DFT results

Crystal  Space group  System  Theory  Remark  Result
CoSi4O10  P4/ncc  -  r2SCAN+D3(BJ)  -  net spin moment 0.20 Bohr magnetons per atom
chalcopyrite magnesium silicon arsenide  -  -4.5% biaxial strain in the (100) plane, other dimensions held  SevenNet-0 (machine-learned potential)  -  strain-induced change in total energy 40.30 meV atom⁻¹; average in-plane stress (tensile positive) -6.475 GPa
CuGe4Se3Te2  I4mm  -  MACE-MPA-0 (machine-learned potential)  -  cell volume per atom 23.8 Å³/atom
Lu4CuIn3  P4/mmm  -  GGA-PBEsol  -  D(E) averaged from about 0.2 eV below to about 0.2 eV above EF 0.686 states/eV per atom
Ba3ZnAs2O  P4/mmm  at 2 GPa  r²SCAN  -  calculated band gap Eg 0.62 eV
Ba2HgAs2  Cmc2_1  -0.8% biaxial strain in the (001) plane  evGW@r2SCAN  -  calculated min. direct gap 0.489 eV
Ni5CdAs  P4/mmm  -  r²SCAN  -  R at 589 nm 60.88 %; refractive index at 589 nm 2.390; extinction coefficient k at 589 nm 3.599; refractive index at 193 nm 1.472; extinction coefficient k at 193 nm 1.840
BaMoSe3  P6_3/mmc  -  LAK  -  spin polarisation of the electronic states near the Fermi level 71.39 %; maximum local spin moment 1.539 μ_B
KFeTa2O6  Fm-3m  -  r²SCAN  not the ground state; doubtful: the run may have ended in a false, metastable or unconverged electronic or spin state  formation energy from the elements -2.39 eV atom⁻¹
La2Zr2O7  Fd-3m  -  SCAN  -  electron effective mass 1.04 m_0
C16H12N8Se2  P-1  at 4.5 GPa  HSE06+D3  -  maximum first-shell H–neighbour separation r_max 1.081 Å; dilatation ΔV/V -18.19 %
Ba2ZnO3  Immm  +2% uniaxial strain along [100]  GGA-PBEsol  -  electron effective mass 0.58 m_0